Simulation summary

- Hg2Zn3S3Se2 in R3m: AM05 enthalpy of formation -0.48 eV/atom
- Ca2VO3 in Immm: BLYP largest atomic spin magnetic moment 2.398 Bohr magnetons